orthorhombic iridium monosilicide (Pnma), Si randomly substituted for Ir, defect-to-lattice-site ratio 6.0:100, corresponding to 12% of the iridium positions by DFT-PBEsol (remark: a cell changed shape, which a film might not allow) -> typical dNN(Ir–Ir) 2.79 Å, typical distance d(Ir–Si) to the closest Si atom 2.37 Å, typical dNN(Si–Si) 2.66 Å